DFT results

crystal, theory, remark, result
the reaction cyclo[C(C)CCHCHCH]* → CCHCHCHCC* on Ru(0001), harmonic transition-state theory on rev-vdW-DF2, this method missed its lab check on barriers, log10 of the forward rate coefficient in s⁻¹ at 200 °C 5.7; log10 of the forward rate coefficient in s⁻¹ at 300 °C 7.2; log10 of the forward rate coefficient in s⁻¹ at 400 °C 8.3; log10 kr (s⁻¹) for the reverse reaction at 300 °C 3.0
conversion of the ring species cyclo[C(CH2)CHCHCHCHCH]* to cyclo[C(CH)CHCHCHCHCH]* with release of H* onto Mo(110), harmonic transition-state theory on optB88-vdW//rev-vdW-DF2, the same calculation in rev-vdW-DF2 missed its lab check on barriers, "log10 of the forward rate coefficient in s⁻¹ at 200 °C 5.5; log10 of the forward rate coefficient in s⁻¹ at 300 °C 6.8; log10 of the forward rate coefficient in s⁻¹ at 400 °C 7.8; log₁₀(k_−1/s⁻¹), reverse step, per site with θ = 1 for each reacting adsorbate, T = 300 °C 5.3"